Computed values

formula, symmetry, system, theory, remark, result
IrPtSi, #129, -, SOGGA11, -, average DOS within approximately ±0.4 eV of the Fermi level 0.462 states/eV per atom
Ba6GaSb2, P31m, "neutral O interstitial, 27-atom cell", DFT-r2SCAN, -, average DOS within approximately ±0.4 eV of the Fermi level 0.665 states/eV per atom
In5GaP6, #8, "neutral In-site vacancy (VIn) (site 3 of 5), 36-atom supercell, elemental reference states", DFT-r2SCAN, -, ΔE_f 4.9 eV
LiAuH2, #166, "(11-20) face, 11.0 Å slab", DFT-r2SCAN, "doubtful: the k-points may have missed a band edge, or a crossing of bands", E_vac − E_CBM 3.7 eV
Ruddlesden–Popper Sr3Ti2O7, I4/mmm, "Ni substituting for Ti, 1 in 4", rSCAN, doubtful: it includes the strain energy of another functional's geometry, substitution energy E_sub 8.1 eV
CuInTe2, Pmn21, "(100) surface, 11.0 Å film", DFT-r2SCAN, -, E_surf 0.3 J/m2
CaYAu2Ga4, #38, "Zr atom occupying a Ca lattice site (ZrCa), 1 out of 4", DFT-PBEsol, -, average DOS within approximately ±0.4 eV of the Fermi level 0.319 states/eV per atom
auricupride (AuCu3), -, "W atom occupying an Au lattice site (WAu), 1 out of 8", mBEEF, -, average DOS within approximately ±0.4 eV of the Fermi level 0.367 states/eV per atom
Fe2SnBiO6, #146, "neutral Fe-site vacancy (VFe) (3-fold site), cell size N_atoms = 40", HLE17, not the ground state, average DOS within approximately ±0.4 eV of the Fermi level 0.240 states/eV per atom; spin polarization near the Fermi level -99.88 %; total magnetization of the cell 34 μ_B; largest local magnetic moment (spin contribution) 3.972 μ_B
CrIr, #123, "(101) face, 8.6 Å slab", vdW-DF, -, average DOS within approximately ±0.2 eV of the Fermi level 1.040 states/eV per atom
Ta3Ni, #223, "Hf atom occupying a Ta lattice site (HfTa), 1 out of 24", DFT-HSE06, -, substitution energy E_sub 0.0 eV
CaP2N4, #9, "Sb atom occupying a P lattice site (SbP) (site 2 of 2), 1 out of 8", SevenNet-0+D3(BJ) (machine-learned potential), -, substitution energy E_sub 3.8 eV
HfMoN, #129, "(110) face, 9.0 Å slab", MACE-MPA-0 (machine-learned potential), -, E_surf 2.0 J/m2
Mg2Pb5S4Se3, #160, "neutral Se interstitial (Se_i), cell size N_atoms = 42", DFT (LDA), -, calculated widest DOS gap near the Fermi level E_F 0.447 eV; calculated energy separation between the highest filled and lowest empty states 0.447 eV
Pt2Sn3, #167, "(11-20) face, 10.2 Å slab", HISS, -, average DOS within approximately ±0.2 eV of the Fermi level 0.361 states/eV per atom
LaY2ScO6, Cm, "(010) surface, 7.4 Å film", DFT-PBEsol, -, E_surf 1.1 J/m2
Pb3SSe2, #15, "(010) face, 12.8 Å slab", DFT-HSE06, -, calculated minimum direct energy gap 1.610 eV
TiMo3S6Se2, #25, "neutral Se-site vacancy (VSe), 48-atom supercell, elemental reference states", DFT (LDA), doubtful: it includes the strain energy of another functional's geometry, ΔE_f 3.2 eV
Na2ThAs2, P-3m1, "(10-11) surface, 10.3 Å film", HISS, -, calculated band gap 0.6 eV
Y2AgAl8, P4/mmm, "neutral Y vacancy, 33-atom cell", optB88-vdW, -, average DOS within approximately ±0.4 eV of the Fermi level 0.337 states/eV per atom
CaMnCl6, C2, -, PBEsol+DMFT, -, largest screened d-shell local moment in the paramagnetic phase 3.229 μ_B; largest instantaneous d-shell moment m_inst 3.441 μ_B
AgCu4In, #216, "neutral In-on-Cu antisite (InCu), 24-atom supercell, elemental reference states", DFT-r2SCAN, doubtful, ΔE_f 0.3 eV
ZrFe4P2, #136, "neutral Fe-site vacancy (VFe), cell size N_atoms = 28", DFT-PBEsol, -, average DOS within approximately ±0.4 eV of the Fermi level 1.014 states/eV per atom; spin polarization near the Fermi level -6.96 %; total magnetization of the cell 10.19 μ_B; largest local magnetic moment (spin contribution) 1.455 μ_B
Rb2CaZn2S4, C2/m, -, PET-OMat-S (machine-learned potential), -, "G_Hill 16.93 GPa; E_VRH 42.42 GPa; Voigt-Reuss-Hill Poisson ratio ν_VRH 0.253; polycrystalline longitudinal elastic wave velocity v_l 3.903 km s⁻¹; speed of sound (shear waves, polycrystal) 2.245 km s⁻¹; Θ_D (elastic) 251.2 K"